With TASK, we obtain for Ga3InPSb3 (space group Amm2) (+1.5% equibiaxial strain in (100)) an onset of strong absorption (10 per μm) of 1.886 eV, a reflectance at 589 nm of 36.66 %, a refractive index at 589 nm of 3.877, a refractive index at 193 nm of 1.271 and an extinction coefficient at 193 nm of 2.461.
With HSE06, we obtain for LaO4Rb2Y (space group P2/m) (lattice parameters set to K2LaYO4 values) an onset of strong absorption (10 per μm) of 5.889 eV, a reflectance at 589 nm of 8.911 %, a refractive index at 589 nm of 1.851, an extinction coefficient at 589 nm of 0.000, a refractive index at 193 nm of 2.234 and an extinction coefficient at 193 nm of 0.285.
With TASK, we obtain for Al3Ga2In2Sb7 (space group R3m) an onset of strong absorption (10 per μm) of 2.184 eV, a reflectance at 589 nm of 34.02 %, a refractive index at 589 nm of 3.756, an extinction coefficient at 589 nm of 0.386, a refractive index at 193 nm of 1.154 and an extinction coefficient at 193 nm of 2.545.
With revM11, we obtain for CdMgTe2 (space group Amm2) (uniaxially strained by +3% along [010], zero transverse strain) an onset of strong absorption (10 per μm) of 6.396 eV, a reflectance at 589 nm of 10.67 %, a refractive index at 589 nm of 1.970, an extinction coefficient at 589 nm of 0.000, a refractive index at 193 nm of 2.636 and an extinction coefficient at 193 nm of 0.165.
With PBEsol, we obtain for Mg2Pb5S5Se2 (space group Cm) (lattice parameters set to Mg2Cd5S5Se2 values) an onset of strong absorption (10 per μm) of 1.750 eV, a reflectance at 589 nm of 46.27 %, a refractive index at 589 nm of 4.943, an extinction coefficient at 589 nm of 1.217, a refractive index at 193 nm of 1.361 and an extinction coefficient at 193 nm of 1.676.
Calculations on Ba2OTe (space group P4/nmm) (-3% biaxial strain in the (001) plane) with GAM yield an onset of strong absorption (10 per μm) of 2.833 eV, a reflectance at 589 nm of 21.85 %, a refractive index at 589 nm of 2.753, an extinction coefficient at 589 nm of 0.079, a refractive index at 193 nm of 1.293 and an extinction coefficient at 193 nm of 1.814.
Calculations on Si3GeC6 (space group Cm) (+1.2% uniaxial strain along [100]) with HSE06 yield an onset of strong absorption (10 per μm) of 4.262 eV, a reflectance at 589 nm of 22.00 %, a refractive index at 589 nm of 2.766, an extinction coefficient at 589 nm of 0.020, a refractive index at 193 nm of 3.682 and an extinction coefficient at 193 nm of 1.106.
Calculations on BeMg2SeTe2 (space group Imm2) (-2.4% equibiaxial strain in (010)) with PBEsol yield an onset of strong absorption (10 per μm) of 3.438 eV, a reflectance at 589 nm of 23.28 %, a refractive index at 589 nm of 2.864, an extinction coefficient at 589 nm of 0.037, a refractive index at 193 nm of 1.650 and an extinction coefficient at 193 nm of 2.432.
Calculations on MgIn2S4 (magnesium thioindate) (space group I422) (at a pressure of 4 GPa) with r2SCAN yield an onset of strong absorption (10 per μm) of 3.137 eV, a reflectance at 589 nm of 23.79 %, a refractive index at 589 nm of 2.899, an extinction coefficient at 589 nm of 0.109, a refractive index at 193 nm of 2.368 and an extinction coefficient at 193 nm of 1.887.
With r2SCAN, we obtain for BaO4Sr (space group C2/m) an onset of strong absorption (10 per μm) of 4.735 eV, a reflectance at 589 nm of 9.485 %, a refractive index at 589 nm of 1.890, an extinction coefficient at 589 nm of 0.000, a refractive index at 193 nm of 2.119 and an extinction coefficient at 193 nm of 0.242.
With PBEsol, we obtain for NO2SrTa (space group Pmc2_1) (-1% uniaxial strain parallel to [010]) an onset of strong absorption (10 per μm) of 2.596 eV, a reflectance at 589 nm of 23.96 %, a refractive index at 589 nm of 2.873, an extinction coefficient at 589 nm of 0.338, a refractive index at 193 nm of 1.694 and an extinction coefficient at 193 nm of 1.202.
Calculations on C4HfSi2Zr (space group P3m1) (+3% equibiaxial strain in (0001)) with HSE06 yield an onset of strong absorption (10 per μm) of 1.790 eV, a reflectance at 589 nm of 36.87 %, a refractive index at 589 nm of 3.494, an extinction coefficient at 589 nm of 1.394, a refractive index at 193 nm of 2.719 and an extinction coefficient at 193 nm of 2.309.